Calculated properties

formula; space group; case; method; remark; result
Ag2CO3; P2_1/m; +1.5% shear deformation between [001] and [010]; HSE06 hybrid DFT; -; "calculated Eg^dir 2.809 eV; strain energy 0.171 meV atom⁻¹; shear stress 0.296 GPa"
Cd2Sn2PSb3; C2; -; HISS; -; conduction-band effective mass 0.05 m0
ScZrN; P-6m2; -; HSE06 hybrid DFT; without LO-TO splitting; highest optical phonon frequency at Γ 550 cm^-1
Ir3ZnGa2; P4/mmm; -; HSE12s; -; D(E) averaged from about 0.2 eV below to about 0.2 eV above EF 0.139 states/eV per atom